First-principles data

Neutral carbon in an interstitial position in Pt₂Cu₃ (#12) (Cu-rich case, periodic cell with 30 atoms) was studied in MS0 (remark: doubtful: it includes the strain energy of another functional's geometry), where its formation energy E_f equals 2.4 eV.
Within r²SCAN, a neutral Zr-on-Hf antisite (site 1 of 2) in Hf4Zr3C7 (R-3m) (42-atom cell, from the pure elements) is found to have a formation energy E_f of 0.2 eV.
A neutral missing silicon atom (next to 4 Si) in a sheet of Si₂Te (Si-rich case, periodic cell with 24 atoms) was studied in optB86b-vdW (remark: doubtful: it includes the strain energy of another functional's geometry), where its formation energy E_f equals 2.0 eV.
A neutral Tl-on-Na antisite (site 2 of 2) in Na2TlBiI6 (R3) (30-atom cell, from the pure elements) was studied in GGA-PBEsol, where its formation energy E_f equals 1.4 eV.
A neutral Nb vacancy (next to 4 Ge, 2 Nb, 4 Si and 2 Ti) in Ti4Nb4Si5Ge3 (Pm) (32-atom cell, from the pure elements) was studied in r2SCAN+SOC (remark: doubtful: it includes the strain energy of another functional's geometry), where its formation energy E_f equals 1.7 eV.
Within GGA-PBEsol, a neutral Si-on-Te antisite in La5Si2Te (Fmmm) (32-atom cell, from the pure elements) is found to have a formation energy E_f of 1.4 eV.
A neutral Sc vacancy (site 3 of 3) in Sc5BiSe4 (Immm) (30-atom cell, from the pure elements) was studied in LDA (remark: doubtful: it includes the strain energy of another functional's geometry), where its formation energy E_f equals 1.1 eV.
Within HSE, a neutral missing potassium atom in K₂SrNiN₆O₁₂ (#202) (vs. pure elements, 44 atoms/cell) (remark: doubtful: it includes the strain energy of another functional's geometry) is found to have a formation energy E_f of 4.8 eV.
Within r²SCAN, a neutral missing niobium atom in Hf₂NbCr₂C₅ (#160) (vs. pure elements, 40 atoms/cell) (remark: doubtful: it includes the strain energy of another functional's geometry) is found to have a formation energy E_f of 7.0 eV.
Within PET-OMAD-S (machine-learned potential), a neutral missing hafnium atom in HfSnS₂ (#166) (vs. pure elements, 36 atoms/cell) is found to have a formation energy E_f of 3.8 eV.
A neutral missing nickel atom (next to 2 Ni, 2 Pd and 6 Si) in PdNi₇Ge₂Si₆ (#6) (vs. pure elements, 32 atoms/cell) was studied in r²SCAN, where its formation energy E_f equals 2.2 eV.
Within GGA-PBEsol, a neutral missing vanadium atom (site 2 of 2) in V₅RuSi₂ (#115) (vs. pure elements, 32 atoms/cell) is found to have a formation energy E_f of 3.1 eV.